When Zr<sub>2</sub>S in P6<sub>3</sub>/mmc (+0.75% uniaxial strain along [0001]) is calculated with GFN1-xTB (tight binding), the mean density of states in a window of roughly ±0.2 eV centred on E<sub>F</sub> is 4.050 states/eV per atom, the energy relative to the unstrained structure is 0.820 meV per atom and the uniaxial stress (+ tensile, − compressive) is 0.780 GPa.